Hf2ZrTiSi4 (space group #6), -4.5% uniaxial strain along [100]; BLYP; calculated band-gap energy 0.00 eV
InBiS2 (space group #166), +1.6% biaxial strain in the (0001) plane; MACE-MPA-0 (machine-learned potential); volume 26.7 Å3/atom